First-principles data

rhombohedral PbZrO<sub>3</sub> [R3c]
functional: GGA-PBEsol
formation energy: -2.53 eV/atom

GaAsO4 [C2221], wavelength: 1064
functional: at 1064 nm, r2SCAN carried to HSE06's gap by Miller's rule
phase-matched effective d at 1064 nm in the best direction: 0.00 pm/V
phase-matched d²/n³ at 1064 nm: 0.00 pm²/V²
powder's d at 1064 nm: 0.19 pm/V
largest d for like polarisations at 1064 nm: 0.26 pm/V

Pb3HfSiS7 [P63]
functional: r2SCAN+rVV10
computed band gap: 0.91 eV

orthorhombic La<sub>3</sub>O<sub>3</sub>(BO<sub>3</sub>) [Cmc2<sub>1</sub>]
functional: r²SCAN
density: 5.74 g/cm³
energy above competing phases: 100 meV/atom
cohesive energy: 6.92 eV/atom

rock-salt RbI [Fm-3m]
functional: r2SCAN+rVV10
density: 3.62 g/cm³
energy above competing phases: -283 meV/atom
cohesive energy: 2.85 eV/atom
expt.: density 3.5533 g/cm³ (NaCl structure, 295 K), cohesive energy 2.7 eV per atom

hexagonal ThCuSi [P6<sub>3</sub>/mmc]
functional: GGA-PBE
volume: 20.3 Å³/atom

monoclinic KVBr<sub>6</sub> [C2/c]
functional: HSE
computed band gap: 1.01 eV

orthorhombic Cu<sub>2</sub>ZrS<sub>3</sub> [Pmma]
functional: r²SCAN
mean electron effective mass: 0.51 m_e

orthorhombic Li<sub>2</sub>MgPdO<sub>3</sub> [Pmmm]
functional: r²SCAN
formation energy: -1.84 eV/atom

monoclinic SiOSe [P2<sub>1</sub>/c]
functional: HSE
computed least direct gap: 4.42 eV

Li2(NO2)(NO3) [C2]
functional: r2SCAN+D4
volume: 10.2 Å³/atom

orthorhombic LiSc<sub>3</sub>Zn<sub>8</sub> [Pmmm], wavelength: 633, thickness: 10
functional: r2SCAN+rVV10, from the optical spectrum
plasma energy of the free electrons: 4.20 eV

cubic CaHfF<sub>6</sub>
functional: r²SCAN
static dielectric constant: 5.2

cubic LiPrHoAl [F-43m]
functional: r²SCAN
volume: 25.6 Å³/atom

hexagonal Hf<sub>6</sub>FeSb<sub>2</sub> [P-62m]
functional: r²SCAN
volume: 20.6 Å³/atom

orthorhombic BiNbO<sub>4</sub> [Pnna]
functional: r²SCAN
formation energy: -2.30 eV/atom